Task: estimate the N12 result for rock salt CTa ([111] axis strained uniaxially by -1.5%).
Answer: density of states within about 0.2 eV of the Fermi level 0.301 states/eV per atom, mean Fermi velocity 9.692 10⁵ m/s, energy relative to the unstrained cell 3.454 meV/atom and uniaxial stress, positive in tension -6.870 GPa

Task: estimate the HSE06 result for Au₂BaSeSiTe₃ (P1, triclinic) ([100] axis strained uniaxially by -1.6%) (remark: without LO-TO splitting).
Answer: highest zone-center phonon 400 cm⁻¹